DFT results

Formula	System	Method	Remark	Minimum energy thermochemically required for the reaction at 0 K [eV]
gas-phase ion-pair formation e⁻ + GaHMe2 → GaHMe⁺ + CH3⁻ + e⁻	-	PBE0-D3(BJ)//ωB97X-D3(BJ)	not checked against measurements	9.64
gas-phase dissociative ionization e⁻ + (SiMe2O)3 → C5H15O3Si3 (SMILES C[Si]1O[Si](C)(C)O[Si](C)(C)O1) + CH3⁺ + 2 e⁻	parent molecule: hexamethylcyclotrisiloxane	PBE0-D3(BJ)//ωB97X-D3(BJ)	not checked against measurements	13.95
Ni⁺ + I + 2e⁻ channel of gas-phase NiI electron ionization	-	PBE0-D3(BJ)//ωB97X-D3(BJ)	not checked against measurements; includes a large, rough spin-orbit shift	10.68
loss of Cl⁻ from VCl3(NCO) on gas-phase electron attachment to leave neutral VCl2(NCO)	-	B2GP-PLYP-D3(BJ)//ωB97X-D3(BJ)	not checked against measurements; an electronic state is unsure	-0.07
the gas-phase dissociative ionization e⁻ + Pt(MeCp)Me → PtMe + MeCp⁺ + 2 e⁻	-	ωB97M-V//ωB97X-D3(BJ)	not checked against measurements; a ground state's spin is unsure	10.30
dissociative ionization of gaseous SiFBr2I into SiFBr2 + I⁺ + 2 e⁻ by electron impact	-	CCSD(T)//ωB97X-D3(BJ)	not checked against measurements	13.33
gas-phase dissociative electron attachment e⁻ + Te(vinyl)Cl → Te(vinyl)⁻ + Cl	-	B2GP-PLYP-D3(BJ)//ωB97X-D3(BJ)	not checked against measurements	0.65
the gas-phase ion-pair formation e⁻ + SiMe2F(NHSiMe3) → SiMe2(NHSiMe3)⁺ + F⁻ + e⁻	-	r²SCAN-D4//ωB97X-D3(BJ)	not checked against measurements	9.01
dissociative electron attachment to gas-phase RuCl2(CO)4 producing RuCl2(CO)3⁻ and CO	-	ωB97M-V//ωB97X-D3(BJ)	not checked against measurements	-1.56
the gas-phase dissociative electron attachment e⁻ + Rh(NMe2) → Rh + NMe2⁻	-	PBE0-D3(BJ)//ωB97X-D3(BJ)	not checked against measurements; a ground state's spin is unsure; an atom's spin-orbit lowering may be too small	1.73
the gas-phase ion-pair formation e⁻ + SnMe(OH)2 → SnMe(OH)⁺ + OH⁻ + e⁻	-	r²SCAN-D4//ωB97X-D3(BJ)	not checked against measurements	8.97
gas-phase dissociative ionization e⁻ + AlMe3(CO) → AlMe2(CO)⁺ + CH3 + 2 e⁻	-	PBE0-D3(BJ)//ωB97X-D3(BJ)	not checked against measurements	9.19
gas-phase dissociative ionization e⁻ + PEt3 → PEt2 + C2H5⁺ + 2 e⁻	-	PBE0-D3(BJ)//ωB97X-D3(BJ)	not checked against measurements	11.04
dissociative electron attachment to gas-phase TeH(CF3) producing TeH⁻ and CF3	-	PBE0-D3(BJ)//ωB97X-D3(BJ)	not checked against measurements	0.09
the gas-phase ion-pair formation e⁻ + GeH2(NMe3) → GeH(NMe3)⁺ + H⁻ + e⁻	-	ωB97M-V//ωB97X-D3(BJ)	not checked against measurements	8.17
reaction SeO2Cl2(g) + e⁻ → SeO2Cl⁻(g) + Cl(g)	-	ωB97M-V//ωB97X-D3(BJ)	not checked against measurements	-2.53
gas-phase DI channel e⁻ + ZnFBr → 2e⁻ + ZnBr⁺ + F	-	r²SCAN-D4//ωB97X-D3(BJ)	not checked against measurements	13.97
gas-phase dissociative ionization e⁻ + Mo(OMe)3 → Mo(OMe)2 + OCH3⁺ (rearranged) + 2 e⁻	-	r²SCAN-D4//ωB97X-D3(BJ)	not checked against measurements; a ground state's spin is unsure	11.65
gas-phase dissociative ionization e⁻ + BMe2(NH2) → BMe2⁺ + NH2 + 2 e⁻	-	r²SCAN-D4//ωB97X-D3(BJ)	not checked against measurements	11.60
the gas-phase dissociative ionization e⁻ + AsH2(SiMe3) → AsH(SiMe3)⁺ (rearranged) + H + 2 e⁻	-	PBE0-D3(BJ)//ωB97X-D3(BJ)	not checked against measurements	10.36
gas-phase dissociative ionization e⁻ + MoO(acac)2 → MoO(acac) + acac⁺ (rearranged) + 2 e⁻	acac: acetylacetonato	ωB97M-V//ωB97X-D3(BJ)	not checked against measurements; a ground state's spin is unsure	12.73
electron ionization of gaseous Ir(OH)3 with neutral loss of Ir(OH)2 to leave OH⁺ and 2 free electrons	-	ωB97M-V//ωB97X-D3(BJ)	not checked against measurements; a ground state's spin is unsure; spin-contaminated	16.13
gas-phase DI channel e⁻ + WF3Cl3 → 2e⁻ + WF2Cl3⁺ + F	-	B2GP-PLYP-D3(BJ)//ωB97X-D3(BJ)	not checked against measurements	12.67
gas-phase DEA channel Sb(SH)2 + e⁻ → Sb(SH) + SH⁻	-	B2GP-PLYP-D3(BJ)//ωB97X-D3(BJ)	not checked against measurements	0.25